Computed values

We ran r2SCAN meta-GGA on a Sn atom occupying an In lattice site (Sn(In)) in Sc2InAlC (P4/mmm, #123) (1/6 substitution) and found that its electronic DOS in a window of about ±0.4 eV centered on the Fermi energy is 0.296 states/eV per atom.
We ran r2SCAN+D3(BJ) on a sheet of In3GaSe3S (Pm) (2 layers) and found that its reciprocal of the direction-averaged inverse hole effective mass is 5.203 m₀.
We ran HSEsol on a film with its surfaces parallel to the (10-10) planes of Ca2Ag (ca. 7 Å thick) and found that its computed bandgap is 0.00 eV.
We ran PBEsol+DMFT on a (001)-oriented FePt3Ga surface (C2/c, #15) (film thickness 6.6 Å) and found that its largest local d moment surviving at long times in the paramagnet is 2.926 μ_B and its largest instantaneous d-shell magnetic moment is 3.061 μ_B.
We ran BEEF-vdW on Sc6As2S (C2/m) and found that its E_form is -1.05 eV atom⁻¹.
We ran PET-OMAD-S (machine-learned potential) on the (110) surface of Ti2NbIn (Fm-3m) (4.6 Å film) and found that its specific surface energy is 1.63 J/m².
When a neutral O monovacancy (V(O)) (next to 1 Al, 1 Ga and 2 Mg) in Mg2Ga3AlO8 (C2/m, #12) (periodic cell with 28 atoms) is calculated with revTPSS, the computed widest DOS gap near the Fermi level E_F is 1.799 eV and the computed energy of the lowest unoccupied state relative to the highest occupied state is 1.799 eV.
When a (110)-oriented HfTi2Zn3 surface (P4/mmm, #123) (film thickness 8.9 Å) is calculated with DFT (PBEsol), the specific surface energy is 2.08 J/m².
We ran PET-OMat-S (machine-learned potential) on Rb2CdPb (Cmcm) and found that its Debye characteristic temperature from elastic data is 105.2 K.
We ran mTASK on a F atom occupying an O lattice site (F(O)) in Na2SO3 (P-3, #147) (1/18 substitution) (remark: doubtful) and found that its computed widest DOS gap near the Fermi level E_F is 3.484 eV.
When the (100) surface of LaSnO (P4/nmm) (8.1 Å film) is calculated with HSEsol, the computed bandgap is 0.00 eV.
We ran MS-B86bl on a Pb atom occupying a Ge lattice site (Pb(Ge)) (site 2 of 2) in BeZnGe2N4 (I-4, #82) (1/10 substitution) (remark: doubtful: it includes the strain energy of another functional's geometry) and found that its substitution energy is 3.26 eV.
We ran r2SCAN meta-GGA on Cu2ZnSnO4 (Pmm2, #25) and found that its electronic DOS in a window of about ±0.4 eV centered on the Fermi energy is 0.146 states/eV per atom, its degree of spin polarisation around E_F is -0.55 % and its maximum site-projected spin moment is 0.628 μ_B.
When TaW3S7Te (P1, #1) is calculated with optB88-vdW (remark: doubtful), the electronic DOS in a window of about ±0.4 eV centered on the Fermi energy is 0.290 states/eV per atom.
When KAg3ZrSe3S (R3m, #160) is calculated with r2SCAN meta-GGA, the reciprocal of the direction-averaged inverse hole effective mass is 0.766 m₀ and the excess enthalpy over a mechanical mixture of P-43m KAg3ZrSe4 and P-43m KAg3ZrS4 is -5.929 meV per atom.
When Cl substituting for O (site 2 of 4) in SrCaRu2O6 (Amm2) (1 in 18) is calculated with MS-PBEl, the electronic DOS in a window of about ±0.4 eV centered on the Fermi energy is 0.612 states/eV per atom.
We ran HSE06 hybrid DFT on a neutral O monovacancy (V(O)) (site 1 of 2) in Ca3TaO6 (R-3, #148) (periodic cell with 40 atoms) and found that its electronic DOS in a window of about ±0.4 eV centered on the Fermi energy is 0.559 states/eV per atom.
When a (11-20)-oriented CsPbTlCl6 surface (P312, #149) (film thickness 7.2 Å) is calculated with r2SCAN meta-GGA, the electron affinity χ is 4.54 eV.
When a Sb atom occupying a Te lattice site (Sb(Te)) (site 4 of 5) in Hg5ZnSeTe5 (P1, #1) (1/15 substitution) is calculated with r2SCAN-L (remark: doubtful: it includes the strain energy of another functional's geometry), the substitution energy is 1.05 eV.
We ran DFT (PBEsol) on a neutral Ti monovacancy (v(Ti)) in TiV2 (Fd-3m, #227) (periodic cell with 24 atoms) and found that its electronic DOS in a window of about ±0.4 eV centered on the Fermi energy is 1.493 states/eV per atom.
We ran HSE06 hybrid DFT on a (100)-oriented Ta4Mo surface (I4/m, #87) (film thickness 18.2 Å) and found that its computed bandgap is 0.00 eV.
We ran DFT (PBEsol) on a (11-20)-oriented PdNi6 surface (R-3m, #166) (film thickness 6.3 Å) and found that its specific surface energy is 2.36 J/m².
We ran r2SCAN meta-GGA on VCu2 (Cmcm, #63) and found that its computed bandgap is 0.00 eV.
We ran PBEsol+DMFT on an Au atom occupying a Cu lattice site (Au(Cu)) in ZrRhCuSi2 (I-4m2, #119) (1/5 substitution) and found that its largest local d moment surviving at long times in the paramagnet is 0.056 μ_B and its largest instantaneous d-shell magnetic moment is 1.135 μ_B.
When neutral Si on the Ga site (Si(Ga)) in PtGaSi (F-43m, #216) (48-atom supercell, referenced to the pure elements) is calculated with HSE06 hybrid DFT (remark: doubtful: it includes the strain energy of another functional's geometry), the defect formation energy is -0.05 eV.
When the (010) surface of Ba2HfOS3 (Immm) (10.0 Å film) is calculated with HSE06 hybrid DFT, the computed bandgap is 2.75 eV.
When an As atom occupying a S lattice site (As(S)) (5-fold site) in Y2S3 (Pnma, #62) (4.17% As substitution) is calculated with r2SCAN meta-GGA, the a is 10.66 Å, the b-axis length is 3.884 Å, the c is 10.54 Å, the average of the 5 shortest interatomic distances from the doping site is 2.899 Å and the relative change in volume per atom is 0.750 %.
When a (11-20)-oriented Sr2NiCu surface (R3m, #160) (film thickness 8.3 Å) is calculated with r2SCAN meta-GGA, the computed bandgap is 0.00 eV.
We ran MACE-MPA-0 (machine-learned potential) on a Ni atom occupying a Rh lattice site (Ni(Rh)) (11-fold site) in SrRh6Sb3As (P-6m2, #187) (1/18 substitution) and found that its substitution energy is 0.83 eV.
We ran rVV10 on a neutral S vacancy (site 2 of 5) in Ti2Pt3S5Se5 (P3m1) (45-atom cell) and found that its electronic DOS in a window of about ±0.4 eV centered on the Fermi energy is 0.401 states/eV per atom.
When the (010) surface of Rb4Au2O (C2/m) (10.8 Å film) is calculated with HISS+SOC, the computed direct band gap is 1.709 eV.
When a (110)-oriented RhAuCuZn surface (F-43m, #216) (film thickness 6.4 Å) is calculated with HSE06 hybrid DFT, the computed bandgap is 0.00 eV.